Simulation summary

* polar orthorhombic hafnium oxide (Pca2₁), substitutional carbon on the oxygen site complexed with an oxygen vacancy, defect charge -2, O site with CN = 4, C1 point symmetry: HSE06 at r²SCAN's lattice mean distance from C to 4 Hf neighbours (for the defect's C) 2.107 Å